compound, space group, system, functional, direction-averaged surface stress (tensile positive) [N/m]
Sr6Se5S, C2/m, "(131) surface, ending in Sr6Se5S over Sr6Se5S", r2SCAN+rVV10, 0.8
Ti3VC3(010) surface, Cmcm, "top layer Ti, then Ti2C3", DFT (r2SCAN), 3.0
ZrGa2(001) surface, Cmmm, "top layer half a layer of Ga, then Zr2Ga", DFT (r2SCAN), 1.3
ScGeO, P4/nmm, "(100) surface, ending in ScGeO over ScGeO", DFT (r2SCAN), 0.9